First-principles data

1. TiCo2NiSi2 (P21/m), neutral C interstitial, 24-atom cell: DFT-PBEsol D(E) averaged from about 0.4 eV below to about 0.4 eV above EF 0.611 states/eV per atom
2. monoclinic Ta2Mo2Se7Te (Pm, monoclinic): rVV10 D(E) averaged from about 0.4 eV below to about 0.4 eV above EF 0.613 states/eV per atom
3. Ag2HPS4 (P1): DFT-r2SCAN V/N 19.8 Å3/atom
4. monoclinic MnPtSe4 (C2/m, monoclinic), freestanding sheet, N = 2 layers: r2SCAN+rVV10 (remark: not the ground state) max. atomic spin moment ms 3.369 μB
5. tetragonal LaSnSe (I4/mmm, tetragonal): DFT (LDA) D(E) averaged from about 0.2 eV below to about 0.2 eV above EF 0.487 states/eV per atom
6. La3Ir4P4 (Immm): vdW-DF2 D(E) averaged from about 0.4 eV below to about 0.4 eV above EF 0.406 states/eV per atom
7. Ta2Nb5, thin (0001)-oriented layer, parent-cubic {111} orientation, thickness of about 13 Å, with replacement of the outermost tantalum by titanium: DFT-HSE06 calculated energy band gap 0.00 eV
8. monoclinic Ca2OsInO6 (P21/c, monoclinic), neutral vacant O site (next to 1 Os), 40 atoms/cell: DFT (LDA) (remark: not the ground state) net μ_spin per cell 11.93 μB, max. atomic spin moment ms 1.903 μB
9. orthorhombic Nb6WMo5 (Immm, orthorhombic), (001) slab, film thickness 20.3 Å: DFT-r2SCAN D(E) averaged from about 0.2 eV below to about 0.2 eV above EF 0.725 states/eV per atom
10. TiV3C2Ge2 (P3m1), As substituting for Ge (6-fold site), 1 in 8: DFT-PBEsol D(E) averaged from about 0.4 eV below to about 0.4 eV above EF 0.581 states/eV per atom
11. In8P3As2Sb3 (Cm), Si substituting for P (site 1 of 3), 1 in 9: DFT-r2SCAN calculated HOMO-LUMO gap 0.000 eV
12. rhombohedral PbSnSSe (R3m, rhombohedral), (11-20) slab, film thickness 10.5 Å: MS1 (remark: doubtful: it includes the strain energy of another functional's geometry) specific surface energy 0.31 J m-2
13. Sc4TeSe (P21/m): DFT-PBEsol lattice constant a 6.189 Å, lattice parameter b 5.705 Å, unit-cell parameter c 7.569 Å
14. MgRh4Zn2In (P4/mmm), Cd substituting for Mg, 1 in 4: DFT-r2SCAN lattice constant a 4.351 Å, unit-cell parameter c 6.144 Å, mean distance between the dopant and its 8 nearest neighbours 2.681 Å, atomic volume change ΔΩ/Ω0 0.780 %
15. hexagonal LaPt2Ag3 (P6/mmm, hexagonal), neutral Ag-on-Pt antisite defect, 36 atoms/cell: TM D(E) averaged from about 0.4 eV below to about 0.4 eV above EF 0.386 states/eV per atom
16. tetragonal Ba2Ag4Sn3Bi (P-4m2, tetragonal), neutral Ba-on-Ag antisite defect (site 2 of 3), 30 atoms/cell: r2SCAN+SOC D(E) averaged from about 0.4 eV below to about 0.4 eV above EF 0.449 states/eV per atom
17. orthorhombic CaMg2MnSe4 (Fmmm, orthorhombic), P-for-Se substitution (next to 1 Ca, 4 Mg and 1 Mn), substituted fraction x = 1/16: DFT-PBEsol substitutional energy 1.70 eV
18. monoclinic FePt5 (C2/m, monoclinic), Co-for-Pt substitution (site 2 of 3), substituted fraction x = 1/40: DFT-PBEsol (remark: doubtful: the cells may be in different spin or electronic states, so their differences needn't come from the stated change) near-EF spin polarization -3.43 %, net μ_spin per cell 2.989 μB
19. triclinic Na8Mo2N4SO3 (P1, triclinic): PET-MAD-S 1.6 (machine-learned potential) bulk modulus 41 GPa
20. Lu2Cu2In (P4/mbm), (100) surface, 10.9 Å film: DFT-r2SCAN average nearest-neighbor distance 2.669 Å, slab thickness between the outermost nuclei 9.462 Å, separation of the closest pair of atoms 2.459 Å
21. In4Sb3P (P-43m): WC (remark: doubtful: it includes the strain energy of another functional's geometry) formation enthalpy -0.08 eV per atom
22. monoclinic TaMo4Si3 (C2/c, monoclinic): r2SCAN+SOC D(E) averaged from about 0.4 eV below to about 0.4 eV above EF 0.596 states/eV per atom
23. triclinic Mg5Rh4Ga2 (P-1, triclinic), (001) slab, film thickness 7.5 Å: DFT-r2SCAN vacuum work function 3.90 eV
24. monoclinic ZrNbSe2Te2 (P2/m, monoclinic), Cl-for-Te substitution, substituted fraction x = 1/8: rVV10 substitutional energy -1.65 eV